Calculations on the (C(O) + V(O)) complex in HfO2 [Pca21] (charge +1, spin 1/2, on the O site with 4 Hf at a mean 2.18 Å and the O site with 4 Hf at a mean 2.18 Å, about C1 symmetry, nucleus: Hf with 6 O at 1.99 to 2.84 Å and 1 C at 2.15 Å, 2.15 Å from the atom with the most spin) with HSE06 (remark: this charge is never the stable one; the electron may be partly the host's own; the isotropic part lacks core polarization) yield a ¹⁷⁷Hf isotropic hyperfine parameter a_iso of -14.5 MHz and a dipolar ¹⁷⁷Hf hyperfine coupling constant T (A∥ = a_iso + 2T) of -0.72 MHz.
Calculations on the (Be(Ga) + Ti(Ga)) complex in β-Ga2O3 [C2/m] (charge +1, spin 1/2, on the Ga site with 4 O at a mean 1.84 Å and the Ga site with 6 O at a mean 2.00 Å, about Cs symmetry, nucleus: Ga with 6 O at 1.91 to 2.10 Å, 2.1 Å from the atom with the most spin, mean of 2 alike) with DD-PBE0 on HSE06 geometries (remark: the isotropic part lacks core polarization) yield an isotropic hf interaction constant a of ⁶⁹Ga of -46.8 MHz and an anisotropic part (A∥ − a_iso)/2 of the ⁶⁹Ga hyperfine interaction of -0.83 MHz.